Formula & Space group & Theory & Remark & Lowest optical phonon frequency at Γ (imaginary shown as negative) [cm-1] \\
\hline
monoclinic FeCo3Pd4Ni6 intermetallic & Pm & EAM (force field) & - & 46.89 \\
LiSc2NbO6 & P21/c & SevenNet-0 (machine-learned potential) & - & -55.09 \\
tetragonal Ag2KPO4 & I-42m & MACE-MPA-0 (machine-learned potential) & - & -25.07 \\
PbMgSn2S4 & Cmmm & MACE-MPA-0 (machine-learned potential) & - & 33.67 \\
orthorhombic Pd4NiAuSn2 intermetallic & Pmmm & SevenNet-0 (machine-learned potential) & - & 45.65 \\
In4AlP4Sb & Imm2 & SevenNet-l3i5 (machine-learned potential) & - & 43.88 \\
rhombohedral Ga7N3As4 & R3m & MACE-MPA-0 (machine-learned potential) & - & 33.17 \\
tetragonal Pt5CdSi (platinum cadmium silicide) & P4/mmm & optB88-vdW & - & 55.63 \\
tetragonal Hf5Zn4Al intermetallic & P4/mmm & HSE & - & 53.10 \\
tetragonal WZnGa2 intermetallic & I-4m2 & r²SCAN & - & 78.34 \\
orthorhombic NbAu intermetallic & Pnma & GGA-PBEsol & - & 30.28 \\
trigonal SrRh2O6 (strontium rhodium oxide) & P-31m & r²SCAN & doubtful & 79.18 \\
tetragonal Ca2CoPtN (calcium cobalt platinum nitride) & P4/mmm & GGA-PBEsol & - & 36.61 \\
monoclinic LaY5As6 (lanthanum yttrium arsenide) & C2/m & PET-MAD-S 1.6 (machine-learned potential) & - & 103.0 \\
rhombohedral Hg2Zn3STe4 & R3m & Stillinger-Weber (force field) & - & 26.64 \\
tetragonal Nb5Zn intermetallic & P4/mmm & GGA-PBEsol & - & 51.83 \\